DFT results

Within rSCAN, tetragonal ordered AlAs0.5P0.5 (P-4m2) (remark: doubtful: it includes the strain energy of another functional's geometry) is found to have a mixing energy relative to AlP and AlAs in the F-43m structure of 7.154 meV per atom. Within DFT (LDA), cubic ordered AlAs0.25P0.75 (P-43m) (remark: doubtful: it includes the strain energy of another functional's geometry) is found to have a mixing energy relative to AlP and AlAs in the F-43m structure of 4.823 meV per atom.